HSE06 run on monoclinic Bi2CuSe4O12 in P21/c, no. 14 finished: theoretical band gap = 3.82 eV
r2SCAN run on orthorhombic NiSmSi2 in Cmcm, no. 63 finished: volume = 16.7 Å³/atom